DFT-r2SCAN run on amorphous In-Ga-Zn oxide (In:Ga:Zn = 2:1:1), O atom (bonded to 1 In, 1 Ga and 1 Zn; to 2 In, 1 Ga and 1 Zn without the defect; 3.42 Å from the defect) at an O vacancy holding one H (charge -1; as H on metal; the missing O was bonded to 1 In, 1 Ga and 1 Zn; nearest metals In at 2.2 Å, In at 2.6 Å, Ga at 3.3 Å, Zn at 3.6 Å and Ga at 3.8 Å) (remark: such values missed their lab check; a learned potential made the glass; it may ionize in a larger cell; metals trap two of the electrons, and in HSE06 such forms are almost never as stable as charge +1; includes a lasting rearrangement of the glass) finished: ¹⁷O QCC (C_Q) = 3.38 MHz, η (EFG) = 0.28
DFT-r2SCAN run on amorphous Ga-Zn mixed oxide with a molar Ga-to-Zn ratio of 1:1, O atom (bonded to 2 Ga and 1 Zn; 2.98 Å from the defect) at interstitial H (charge -1; as a hydroxyl; nearest metals Ga at 2.4 Å, Zn at 2.4 Å, Ga at 2.7 Å, Ga at 2.8 Å and Ga at 2.8 Å) (remark: such values missed their lab check; a learned potential made the glass; metals trap two of the electrons, and in HSE06 such forms are almost never as stable as charge +1; includes a lasting rearrangement of the glass) finished: ¹⁷O QCC (C_Q) = 5.75 MHz, η (EFG) = 0.23
HSE06 on r²SCAN geometries run on a-InGaZnO4, O atom (bonded to 1 In, 1 Ga and 2 Zn; 3.09 Å from the defect) at an O vacancy (charge 0; the missing O was bonded to 1 In, 1 Ga and 2 Zn; nearest metals Ga at 1.5 Å, Zn at 1.7 Å, In at 2.3 Å, Zn at 2.6 Å and Zn at 3.3 Å) (remark: such values missed their lab check; a learned potential made the glass) finished: ¹⁷O QCC (C_Q) = 2.39 MHz
LAK on r²SCAN geometries run on a-In2O3, O atom (of a hydroxyl; neighbours In at 2.17 Å (which has 5 O), In at 2.19 Å (5 O), In at 2.61 Å (6 O); H at 0.971 Å; 0.97 Å from the defect) at an O vacancy holding two H (charge +2; as one H on metal and a hydroxyl; the missing O was bonded to 4 In; nearest metals In at 1.9 Å, In at 2.2 Å, In at 2.3 Å, In at 2.5 Å and In at 3.7 Å) (remark: such values missed their lab check; a learned potential made the glass) finished: ¹⁷O QCC (C_Q) = -6.08 MHz, η (EFG) = 0.70